Simulation summary

| Crystal | Symmetry | Theory | E_form [eV/atom] |
|---|---|---|---|
| Ba2TiReO6 | Fm-3m, cubic | r²SCAN+U | -2.91 |
| YbCrTeO6 | P21212, orthorhombic | r²SCAN+U | -2.13 |
| Ni2FeCl6 | P42/mnm | r²SCAN+U | -1.04 |
| Lu2HfN3Br | R-3m, rhombohedral | r²SCAN+rVV10 | -1.99 |